First-principles data

Crystal	System	Theory	Remark	Result
oxidative attack of peracetic acid on the Si–Ge bond of SiH3–GeH3 (a cluster mimicking SiGe) in aqueous medium	etchant conc. 1 M, single-step oxidation, 3 added explicit H₂O	r2SCAN-D4/SMD//B3LYP-D4	this method missed its lab check	G(reactant complex) − G(separated reactants) at 25 °C 24.4 kJ mol⁻¹; Gibbs energy of the transition state relative to the separated reactants (Si-O forms, Ge-O forms, Si-Ge breaks, O-O breaks and H transfer, 25 °C) 73.4 kJ/mol; Gibbs free energy change from the separated reactants to the product complex at 25 °C -395.9 kJ mol⁻¹
the aqueous cleavage of the Si-O bond of Si(OH)-O at a bridgehead of the cage Si(OSiH2O)3SiH (a cluster model of SiO2) by F⁻	3 further explicit waters, etchant at 1 mol/L, associative path	LC-ωPBE-D3(BJ)/SMD//B3LYP-D4	this method missed its lab check	G(reactant complex) − G(separated reactants) at 25 °C 24.4 kJ mol⁻¹; Gibbs energy of activation Δ‡G for TS1 measured from the isolated reactants (formation of the Si-F bond, 25 °C) 54.0 kJ mol⁻¹; Gibbs free energy of the intermediate (adduct) relative to the separated reactants at 25 °C 28.8 kJ mol⁻¹; Gibbs free energy of TS2 (Si–O bond cleavage) relative to the separated reactants at 25 °C 67.6 kJ mol⁻¹; Gibbs free energy change from the separated reactants to the product complex at 25 °C 27.7 kJ mol⁻¹